{"formula": "Ba6ZnAl9", "sg": "P3m1", "case": "interstitial H", "xc": "r2SCAN", "H–host binding energy for a single guest atom [eV]": 0.40, "ΔV on adding one H atom [Å³]": 2.8, "H-induced change in net cell magnetic moment (one atom added) [μB]": 0.00}
{"formula": "trigonal Ru2B", "sg": "#164", "case": "(01-11) facet", "xc": "r2SCAN", "surface energy σ [J/m^2]": 1.62}